First-principles data

Calculations on Pt2ScY (space group P4/mmm) with r²SCAN yield an Y 4d partial density of states at the Fermi level per eV per Y atom of 0.50, a Sc 3d partial density of states at the Fermi level per eV per Sc atom of 0.55 and a Pt 5d partial density of states at the Fermi level per eV per Pt atom of 0.21. Calculations on Zn3Cr4Mo2C3 (space group C2/c) with r²SCAN yield a Mo 4d partial density of states at the Fermi level per eV per Mo atom of 0.76, a Cr 3d partial density of states at the Fermi level per eV per Cr atom of 0.98, a Zn 3d partial density of states at the Fermi level per eV per Zn atom of 0.017 and a C 2p partial density of states at the Fermi level per eV per C atom of 0.097. Calculations on ScHfRh4Si2 (space group Amm2) with r²SCAN yield a Sc 3d partial density of states at the Fermi level per eV per Sc atom of 0.36, a Hf 5d partial density of states at the Fermi level per eV per Hf atom of 0.37, a Rh 4d partial density of states at the Fermi level per eV per Rh atom of 0.38 and a Si 3p partial density of states at the Fermi level per eV per Si atom of 0.20. With r²SCAN, we obtain for AgOsTh2 (space group P2_1/m) a Th 6d partial density of states at the Fermi level per eV per Th atom of 0.69, a Th 5f partial density of states at the Fermi level per eV per Th atom of 0.17, an Os 5d partial density of states at the Fermi level per eV per Os atom of 0.20 and an Ag 4d partial density of states at the Fermi level per eV per Ag atom of 0.038. Calculations on Pa4SrO10 (space group I4/mmm) with r²SCAN yield a Sr 4d partial density of states at the Fermi level per eV per Sr atom of 0.078, a Pa 6d partial density of states at the Fermi level per eV per Pa atom of 0.056, a Pa 5f partial density of states at the Fermi level per eV per Pa atom of 1.14 and an O 2p partial density of states at the Fermi level per eV per O atom of 0.015. Calculations on CaAg2Rb3Cl9 (space group P-3m1) with r2SCAN+rVV10 yield an Ag 4d partial density of states at the Fermi level per eV per Ag atom of 0.80, a Ca 3d partial density of states at the Fermi level per eV per Ca atom of 0.073 and a Cl 3p partial density of states at the Fermi level per eV per Cl atom of 0.30. Calculations on Ag2Sr3 (space group R-3) with r²SCAN yield a Sr 4d partial density of states at the Fermi level per eV per Sr atom of 0.66 and an Ag 4d partial density of states at the Fermi level per eV per Ag atom of 0.025. With r2SCAN+rVV10, we obtain for ordered Hg0.75Zn0.25Se (space group I-42m) a Hg 5d partial density of states at the Fermi level per eV per Hg atom of 0.001, a Zn 3d partial density of states at the Fermi level per eV per Zn atom of 0.00 and a Se 4p partial density of states at the Fermi level per eV per Se atom of 0.004. With r²SCAN, we obtain for Sr2PdP2 (space group C2/m) a Sr 4d partial density of states at the Fermi level per eV per Sr atom of 0.20, a Pd 4d partial density of states at the Fermi level per eV per Pd atom of 0.41 and a P 3p partial density of states at the Fermi level per eV per P atom of 0.44. Calculations on LaYSbTe (space group R3m) with r2SCAN+rVV10 yield a Te 5p partial density of states at the Fermi level per eV per Te atom of 0.071. Calculations on Fe17Th2 (space group R-3m) with r²SCAN yield a Th 6d partial density of states at the Fermi level per eV per Th atom of 0.44, a Th 5f partial density of states at the Fermi level per eV per Th atom of 0.23 and a Fe 3d partial density of states at the Fermi level per eV per Fe atom of 0.47. Calculations on InNi3 (space group Pmmn) with r²SCAN yield a Ni 3d partial density of states at the Fermi level per eV per Ni atom of 0.99, an In 5s partial density of states at the Fermi level per eV per In atom of 0.058 and an In 5p partial density of states at the Fermi level per eV per In atom of 0.24. With r²SCAN, we obtain for ordered Au2Ga0.5Al0.5 (space group P2_1/c) an Au 5d partial density of states at the Fermi level per eV per Au atom of 0.082, a Ga 4s partial density of states at the Fermi level per eV per Ga atom of 0.10, a Ga 4p partial density of states at the Fermi level per eV per Ga atom of 0.37 and an Al 3p partial density of states at the Fermi level per eV per Al atom of 0.36. With r²SCAN, we obtain for VCrSe3 (space group R-3) a Cr 3d partial density of states at the Fermi level per eV per Cr atom of 0.059, a V 3d partial density of states at the Fermi level per eV per V atom of 0.54 and a Se 4p partial density of states at the Fermi level per eV per Se atom of 0.079. With r²SCAN, we obtain for Ru2ZrGa (space group Fm-3m) a Ru 4d partial density of states at the Fermi level per eV per Ru atom of 1.21, a Zr 4d partial density of states at the Fermi level per eV per Zr atom of 0.41, a Ga 4s partial density of states at the Fermi level per eV per Ga atom of 0.16 and a Ga 4p partial density of states at the Fermi level per eV per Ga atom of 0.35. Calculations on BiPbAg2F8 (space group P-1) with r²SCAN yield an Ag 4d partial density of states at the Fermi level per eV per Ag atom of 2.29, a Pb 6s partial density of states at the Fermi level per eV per Pb atom of 0.061, a Pb 6p partial density of states at the Fermi level per eV per Pb atom of 0.022, a Bi 6s partial density of states at the Fermi level per eV per Bi atom of 0.028, a Bi 6p partial density of states at the Fermi level per eV per Bi atom of 0.036 and a F 2p partial density of states at the Fermi level per eV per F atom of 0.26.